First-principles data

Within evGW0 from r²SCAN, Ca3SnSe4 (No. 123) is found to have an evGW0 direct band gap of 0.97 eV.